DFT results

[ωB97X-D3(BJ)] transition state of the gas-phase ligand exchange Ir(Me-amd)(CO)2 + Zn(C2H5)2 → Ir(C2H5)(CO)2 + Zn(Me-amd)(C2H5), singlet path; Me-amd: N,N'-dimethylacetamidinate: Ir-N distance (breaking bond) = 2.07 Å, Ir-N Mayer bond order (breaking bond) = 0.87, Zn-C distance (breaking bond) = 2.07 Å, Zn-C Mayer bond order (breaking bond) = 0.79, Ir-C distance (forming bond) = 2.63 Å, Ir-C Mayer bond order (forming bond) = 0.13